barium mercury germanide BaHgGe in P63/mmc / SevenNet-0 (machine-learned potential) / volume: 31.5 Å³/atom
Be8HfZr3 intermetallic in Fmmm / DFT (r2SCAN) / E_form: -0.19 eV/atom